DFT results

orthorhombic Ga$_2$CuAsSe$_2$(010) surface (space group Cmc2$_1$), 10.3 Å thin film by SOGGA => ionization potential (IP) 4.86 eV
cubic BaSiF$_6$(001) surface (space group Fm$\bar{3}$m), 12.8 Å thin film by PBEsol => ionization potential (IP) 8.28 eV
rhombohedral IrKSe$_2$(11$\bar{2}$0) surface (space group R$\bar{3}$m), 9.7 Å thin film by PBEsol => ionization potential (IP) 3.57 eV
orthorhombic Ag$_2$RaSiSe$_4$(001) surface (space group I222), 12.5 Å thin film by r2SCAN => ionization potential (IP) 4.89 eV
α-CaF$_2$(311) surface, 21.2 Å thin film by r2SCAN => ionization potential (IP) 7.66 eV; vs expt.: CaF2 (Fm-3m): ionisation energy 11.96 eV (printed as work function, counted from valence band top)
monoclinic InHg$_2$AgS$_4$(010) surface (space group Cm), 8.2 Å thin film by r2SCAN => ionization potential (IP) 5.80 eV
CaC2-type BaO$_2$(100) surface, 20.8 Å thin film by HSE06 => ionization potential (IP) 4.26 eV
cubic MgBaGe(110) surface (space group P2$_1$3), 10.2 Å thin film by PBEsol => ionization potential (IP) 2.59 eV